Crystal & Case & Theory & Remark & Molar sublimation entropy Δ_subS_m(298 K, 1 bar) [J/(mol K)] \\
\hline
Cr(acac)3(s) & molecular crystal, space group P21/c, 4 formula units per primitive cell & rev-vdW-DF2 & this method missed its lab check on differences between like compounds; probably too high, as the crystal has no thermal expansion or disorder & 282 \\
solid Si3NH9 (SMILES [SiH3]N([SiH3])[SiH3]) & molecular crystal, space group P-1, 2 formula units per primitive cell & rev-vdW-DF2 & this method missed its lab check on differences between like compounds; probably too high, as the crystal has no thermal expansion or disorder & 188 \\
the sublimation Sn2(OiPr)2Cl2(s) → Sn2(OiPr)2Cl2(g) & molecular crystal, space group P21/c, 2 formula units per primitive cell & rev-vdW-DF2 & this method missed its lab check on differences between like compounds; probably too high, as the crystal has no thermal expansion or disorder & 254 \\
solid Ga(iPr-amd)3 & molecular crystal, space group R3, 1 formula unit per primitive cell, hypothetical packing copied from the In analogue, an ordered model of a disordered crystal & rev-vdW-DF2 & this method missed its lab check on differences between like compounds; probably too high, as the crystal has no thermal expansion or disorder & 263 \\
solid Hf(C7H7)(C5H5) (C7H7 has SMILES C1=CC=C[CH-]C=C1) & molecular crystal, space group Pnma, 4 formula units per primitive cell, hypothetical packing copied from the Zr analogue & rev-vdW-DF2 & this method missed its lab check on differences between like compounds; probably too high, as the crystal has no thermal expansion or disorder; a very soft mode may overstate the entropy and pressure & 191 \\
solid Ni(C10H20N3S2)2 (C10H20N3S2 has SMILES CCN(CC)C(=S)N=C([S-])N(CC)CC) & molecular crystal, space group P-1, 2 formula units per primitive cell & rev-vdW-DF2 & this method missed its lab check on differences between like compounds; probably too high, as the crystal has no thermal expansion or disorder; a very soft mode may overstate the entropy and pressure & 314 \\
solid Ru(C5Me5)(C5H7N2) (C5H7N2 has SMILES Cc1cc(C)[n-]n1) & molecular crystal, space group P212121, 4 formula units per primitive cell & rev-vdW-DF2 & this method missed its lab check on differences between like compounds; probably too high, as the crystal has no thermal expansion or disorder; a very soft mode may overstate the entropy and pressure & 232 \\
sublimation 1/2 Cu2(C7H12N3)2(s) → CuC7H12N3(g) (C7H12N3 has SMILES C1CN=C2[N-]CCCN2C1) & molecular crystal, space group P21/c, 2 formula units per primitive cell & rev-vdW-DF2 & this method missed its lab check on differences between like compounds; probably too high, as the crystal has no thermal expansion or disorder; a very soft mode may overstate the entropy and pressure & 219 \\
solid Cu(C13H25N2)(C8H18Si2) (C13H25N2 has SMILES CC(=CC(C)=NCC(C)C)[N-]CC(C)C, C8H18Si2 has SMILES C[Si](C)(C)C#C[Si](C)(C)C) & molecular crystal, space group P-1, 2 formula units per primitive cell & rev-vdW-DF2 & this method missed its lab check on differences between like compounds; probably too high, as the crystal has no thermal expansion or disorder; a very soft mode may overstate the entropy and pressure & 273 \\
process 1/3 Ru$_{3}$(CO)$_{12}$ (solid) → RuC$_{4}$O$_{4}$ (gas) & molecular crystal, space group P21/c, 4 formula units per primitive cell & rev-vdW-DF2 & this method missed its lab check on differences between like compounds; probably too high, as the crystal has no thermal expansion or disorder & 218 \\